Calculated properties

We ran PBEsol+SOC on MnCo2Al3 (space group P4/mmm) and found that its density of states within about 0.2 eV of the Fermi level is 0.500 states/eV per atom, its largest spin moment on one atom is 1.943 μB and its largest orbital moment on one atom, in size is 0.035 μB.

We ran LDA on 2H-InAs (remark: doubtful: it includes the strain energy of another functional's geometry) and found that its formation energy is -0.19 eV/atom. In experiments on InAs (F-43m), the formation enthalpy is -58.6 kJ/mol (298 K).